PtNi3 in #166 by r²SCAN → magnetic moment per atom 0.65 μB/atom; vs experiment: Ni0.75Pt0.25 (alloy): saturation moment per atom 0.44 μB
Si4GeSn3 in #35, +3% biaxial strain in the (001) plane by GFN1-xTB (tight binding) → atomic volume 26.1 Å3/atom